DFT results

- Si: the Si(001) surface with 1 N and 3 H added, structure 708f50: PBEsol energy difference ΔE with respect to the starting configuration 0.66 eV